DFT results

At the r2SCAN level, tetragonal Sc4ZrRu [P4/mmm] shows an Im ε_inter at ħω = 0.5 eV of 75, an Im ε_inter at ħω = 0.75 eV of 46, an Im ε_inter at ħω = 1 eV of 36, an Im ε_inter at ħω = 1.25 eV of 32, an Im ε_inter at ħω = 1.5 eV of 23 and an Im ε_inter at ħω = 2 eV of 13.
At the r2SCAN level, hexagonal Zr3InC2 [P63/mmc] shows a Zr 4d projected DOS at the Fermi level (states/eV per Zr atom) of 0.37, an In 5s projected DOS at the Fermi level (states/eV per In atom) of 0.035, an In 5p projected DOS at the Fermi level (states/eV per In atom) of 0.19 and a C 2p projected DOS at the Fermi level (states/eV per C atom) of 0.044.
According to r2SCAN+U, Mg2NbVO6 [R3] has a modulus of the vanadium nuclear quadrupole coupling e²Qq/h of 10.1 MHz and a maximum vanadium nuclear quadrupole resonance (NQR) frequency of 2.15 MHz.
At the r2SCAN level, tetragonal Zr2Pd9Ga [P4/mmm] shows an incompressibility of 181 GPa.
At the r2SCAN+rVV10 level, orthorhombic CsMgAuSe2 [Cmme] shows an electron density-of-states effective mass of 0.40 m₀, a CB effective density of states at 300 K of 6.4e+18 cm⁻³, an energy offset of the second conduction band from the first of 0.53 eV, a hole mass of 0.71 m₀, a hole density-of-states effective mass of 2.4 m₀ and a hole effective density of states (Nv) at 300 K of 9.3e+19 cm⁻³.
At the r2SCAN+U+rVV10 level, monoclinic KMgMnCl6 [C2/c] shows a hole band mass in a direction inclined at 9° to [100] of 3.8 m₀, a b-axis hole effective mass of 15 m₀ and an effective mass of holes at 9° to the ab-plane normal of 25 m₀.
At the r2SCAN+U+rVV10 level, triclinic NaHg2MnCl8 [P-1] shows a hole effective density of states (Nv) at 300 K of 6.5e+19 cm⁻³, a ΔE to next VB (same spin) of 0.43 eV and a magnitude of the VBM offset between spin channels of 0.56 eV.
At the r2SCAN+rVV10 level, RbRuH2Cl8 [P-1] shows a net magnetic moment μ of 0.00 μ_B/atom.